Calculated properties

## bare MgO(100) surface, surface Mg atom (bonded to 5 O, and to O of the adsorbate; 0.1 Å above the adsorbate-free surface's top heavy atom; one of 4 alike) beside intact adsorbed Ti(OiPr)4, coverage 0.57 × 10¹⁴ cm⁻²
r2SCAN on r2SCAN+rVV10 geometries results
Q_Bader of Mg (ground state): 1.68 e
final-state partial charge on Mg from Bader analysis, including the charge of the core hole: 2.29 e
range of initial-state Mg 2p3/2 core-level shifts among like atoms (max − min): 0.08 eV